First-principles data

We ran r2SCAN+rVV10, harmonic on NaCuTe in P-6m2 (element: Na) and found that its RMS displacement of Na along one axis at 298 K (r2SCAN+rVV10) is 0.171 Å.